First-principles data

Formula, System, Method, Remark, Result
the transition state of the gas-phase ligand exchange MoH2Cp2 + AlH3 → MoH3Cp + AlH2Cp, "singlet path, step 1 of 2", ωB97X-D3(BJ), -, absolute frequency of the imaginary mode 441 cm⁻¹; d(Mo–Al) of the additional bond between the reactants 3.14 Å; Mayer bond order of the additional Mo–Al bond between the two reactants 0.19; q_Hirshfeld (first reactant fragment) 0.27 e
hydrogenated amorphous silicon carbon nitride (SiCN:H) with 21 at.% H (model composition Si46N32C26H28), "reaction Si-H + H2O → Si-OH + H2 of one molecule with one Si-H bond, at one 1.48 Å bond picked as typical, with the attacked Si bonded to 1 H, 1 N and 2 C, and the leaving H to 1 Si, with the molecule beside it, before it reacts", r2SCAN+rVV10, the glass is a bond-switching model, distance between the attacked Si and the leaving H 1.48 Å; Si···O separation of the attacked centre and the guest molecule's O 4.12 Å; distance between the O of the molecule and the transferred H 0.98 Å; H···H separation (leaving atom to transferred atom) 2.94 Å
amorphous In-Ga-Zn oxide (In:Ga:Zn = 5:1:3), "In atom (bonded to 6 O; to 5 O without the defect; 3.45 Å from the defect) at interstitial H (charge -1; as H on metal; nearest metals In at 1.9 Å, In at 2.1 Å, Ga at 2.2 Å, Zn at 3.0 Å and Zn at 3.1 Å)", r2SCAN meta-GGA, "not checked against measurements; a learned potential made the glass; usually not the lowest form at this charge; without the cell's charged background, about 0.2 eV higher per unit of positive charge; with the core hole its sign may differ", "In 1s BE shift (initial state only) vs. mean In BE of the defect-free film 0.39 eV; initial-state contribution to the In 1s binding energy shift, referenced to the same atom with no defect present -0.11 eV"
"amorphous multicomponent oxide with In, Ga and Zn cations in a mole ratio of 4:2:3", "O atom (bonded to 1 In, 1 Ga and 1 Zn; 2.35 Å from the defect) at interstitial H (charge -1; as a hydroxyl; nearest metals Zn at 2.5 Å, In at 2.7 Å, In at 2.7 Å, In at 2.9 Å and Ga at 3.1 Å)", LAK on r2SCAN geometries, "such values missed their lab check; a learned potential made the glass; it may ionize in a larger cell; metals trap two of the electrons, and in HSE06 such forms are almost never as stable as charge +1; the sign means little, as η is near 1", electric quadrupole coupling constant C_Q of the O-17 nucleus -3.04 MHz